First-principles data

Hf3Zr2TiN6 (P-3m1), B substituting for N (site 3 of 3), 1 in 24; PBEsol (remark: doubtful); substitution energy: 2.3 eV
Ni3Sn (P63/mmc), Li substituting for Ni, 1 in 18; SevenNet-0 (machine-learned potential); substitution energy: -0.3 eV
orthorhombic Si4CGe3 (Pmm2, #25), Sn_C defect, 1/4 substitution; PET-OMAD-S (machine-learned potential); substitution energy: -0.6 eV
beta1-Ni3Si, Pb_Si defect, 1/8 substitution; SG4; substitution energy: 3.2 eV
tetragonal CaFeIrP2 (I-4m2, #119), S_P defect, 1/10 substitution; HSE06 (remark: doubtful: the cells may differ in a second way, such as a distortion that only some of them made, so their differences needn't come from the stated change); substitution energy: 1.4 eV
Ti2ZnN MAX phase, Nb_Ti defect, 1/16 substitution; r2SCAN; substitution energy: 0.9 eV
orthorhombic In2AlSb3 (Cmc2_1, #36), Ge_Al defect, 1/4 substitution; r2SCAN (remark: doubtful: it includes the strain energy of another functional's geometry); substitution energy: 0.3 eV
stannite-type Cu2ZnSnS4, Pt_Zn defect, 1/4 substitution; PBEsol; substitution energy: 2.0 eV
tetragonal Fe3Co5 (P4mm, #99), Mo_Fe defect (site 1 of 3), 1/12 substitution; r²SCAN+rVV10 (remark: doubtful: it includes the strain energy of another functional's geometry); substitution energy: 1.5 eV
rhombohedral Sc2FeCo3 (R-3m, #166), Ti_Sc defect, 1/8 substitution; r²SCAN+rVV10 (remark: doubtful); substitution energy: 0.2 eV
orthorhombic Sr5Cu3 (Fmmm, #69), Pd_Cu defect (8-fold site), 1/12 substitution; r2SCAN; substitution energy: -1.4 eV
AuZn4Ga (P4/mmm), Si substituting for Ga, 1 in 4; r²SCAN-L (remark: doubtful: it includes the strain energy of another functional's geometry); substitution energy: 0.7 eV
Sn6Ge5Si (P3m1), Ga substituting for Ge (site 2 of 5), 1 in 15; LDA (remark: doubtful: it includes the strain energy of another functional's geometry); substitution energy: -0.4 eV
tetragonal CuSn2S4 (I4_1/amd, #141), Cd_Cu defect, 1/4 substitution; OFR2 (remark: doubtful: it includes the strain energy of another functional's geometry); substitution energy: 0.1 eV
thortveitite-type In2Si2O7, Zn_In defect, 1/6 substitution; PBEsol; substitution energy: 2.8 eV
D022 TaPd3 (I4/mmm), Si substituting for Pd (site 1 of 2), 1 in 27; PBEsol; substitution energy: 0.1 eV
cubic Y4RhAl (F-43m, #216), Ag_Rh defect, 1/4 substitution; HSE06; substitution energy: 2.0 eV
orthorhombic CaLaCuSe2Te (Cmcm, #63), As_Te defect, 1/6 substitution; HSE06 (remark: doubtful: it includes the strain energy of another functional's geometry); substitution energy: 1.7 eV
HfNAt, P_N defect in a sheet, 1/8 substitution; SOGGA (remark: doubtful: it includes the strain energy of another functional's geometry); substitution energy: 3.3 eV
rhombohedral InGa5BAs7 (R3m, #160), Cd_In defect, 1/4 substitution; PBEsol; substitution energy: 0.4 eV
orthorhombic Rh2PtCuAl8 (C222, #21), Pd_Cu defect, 1/4 substitution; PET-OMat-S (machine-learned potential); substitution energy: -1.2 eV
monoclinic Ti3PtSi4 (Pm, #6), W_Ti defect (site 3 of 3), 1/12 substitution; SevenNet-l3i5 (machine-learned potential); substitution energy: 1.1 eV
monoclinic La3LuO6 (Pm, #6), S_O defect (site 1 of 6), 1/18 substitution; HSE06 (remark: doubtful: two programs disagree under PBEsol); substitution energy: 2.3 eV
orthorhombic Pb3SnS4 (Cmmm, #65), In_Pb defect (site 2 of 2), 1/12 substitution; PET-OMat-S (machine-learned potential); substitution energy: 0.4 eV